Simulation summary

According to DFT (r2SCAN), WMnIr₂ (I4/mmm) has a volume-specific absorption cross-section σ_abs/V of a small sphere in H₂O (400–700 nm) of 7.6 μm²/μm³ and a volume-specific absorption cross-section σ_abs/V of a small sphere in H₂O (700–1350 nm) of 3.9 μm²/μm³.
At the DFT (r2SCAN) level, Sr₂AgZn₆Al (C2/m) shows a volume-specific absorption cross-section σ_abs/V of a small sphere in H₂O (400–700 nm) of 18 μm²/μm³ and a volume-specific absorption cross-section σ_abs/V of a small sphere in H₂O (700–1350 nm) of 4.2 μm²/μm³.